{"compound": "lanthanum copper oxide LaCuO2", "space_group": "P63/mmc", "method": "PBEsol", "bulk modulus [GPa]": 111, "experiment": "LaCuO2 (delafossite, rhombohedral, R-3m): bulk modulus = 154 GPa (powder, high-pressure XRD)"}
{"compound": "GeAs4STe6", "space_group": "P-3m1", "method": "rVV10", "bulk modulus [GPa]": 40}